BaCa2Pt (space group Cmcm, #63) | r2SCAN | Bader partial charge averaged over Ba sites: 0.86 e | Bader partial charge averaged over Ca sites: 0.89 e | Bader partial charge averaged over Pt sites: -2.63 e
LaCoSb2 (space group I4/mmm) | r2SCAN | density of states at the Fermi level with spin-orbit coupling: 0.37 per eV per atom
EuPtAs (space group I4_1md, #109) | r2SCAN | Bader partial charge averaged over Eu sites: 1.47 e | Bader partial charge averaged over Pt sites: -0.96 e | Bader partial charge averaged over As sites: -0.51 e
TaWS4 (space group Cmm2, #35) | r2SCAN+rVV10 (remark: elastically unstable) | C44: -7.5 GPa | C55: 84.2 GPa | C66: 24.2 GPa
Bi3Se4Br (space group C2/m, #12) | r2SCAN+rVV10 | electron band mass: 0.41 mₑ
FeNi2Pt8 (space group C2/m, #12) | r2SCAN | density of states at the Fermi level with spin-orbit coupling: 0.89 per eV per atom | cohesive energy with SOC: 5.13 eV/atom
VFeAl12 (space group Amm2, #38) | r2SCAN | maximum integrated spin magnetization within an atomic sphere: 0.34 Bohr magnetons
La8As3TeSe4 (space group R-3m, #166) | r2SCAN+rVV10 | C11: 122 GPa | C12: 37.7 GPa | C13: 55.1 GPa | C33: 101 GPa | C44: 59.7 GPa | C14: -25.1 GPa